Simulation summary

HSE06 gives a molybdenum-for-niobium substitution (site 1 of 6) in Nb4AsP3 in Pmm2, No. 25 (1 out of 16) (remark: doubtful: it includes the strain energy of another functional's geometry) a substitutional energy of 0.98 eV. PBEsol gives Se substituting for As (site 5 of 8) in InGa3Al4As8 in Cm (1 in 24) (remark: doubtful) a substitutional energy of 0.29 eV. MACE-MPA-0 (machine-learned potential) predicts that Co substituting for Fe in RuFeIr6 in P4/mmm (1 in 4) has a substitutional energy of 0.31 eV. r2SCAN gives a cobalt-for-phosphorus substitution (site 1 of 5) in BeP2 in C2/c, No. 15 (1 out of 48) a substitutional energy of 2.76 eV. r2SCAN gives a tin-for-aluminum substitution in Sc9ZrAl2 in P4/mmm, No. 123 (1 out of 4) a substitutional energy of -0.84 eV. r2SCAN predicts that substitutional tin in Rh (1 out of 27) has a substitutional energy of -0.57 eV. vdW-DF2 gives a barium-for-lanthanum substitution in La2Pd4ZnAl3 in C222, No. 21 (1 out of 8) (remark: doubtful: it includes the strain energy of another functional's geometry) a substitutional energy of 0.28 eV. PBEsol gives Ge substituting for In in InBi in P-6m2 (1 in 18) (remark: doubtful) a substitutional energy of 0.46 eV.